crystal; functional; remark; standard deviation over sites of the reaction energy for filling the O vacancy from ½F₂ (charge 0 when empty, +1 when filled, Fermi level at the CBM) [eV]; standard deviation over sites of the reaction energy for filling the O vacancy from ½F₂ (charge +2 when empty, +1 when filled, Fermi level at the CBM) [eV]
F on O's site in amorphous Ga-Zn oxide (Ga:Zn = 1:1); HSE06 (relaxed in HSE06); "a learned potential made the glass; not checked against measurements"; 0.37; 0.52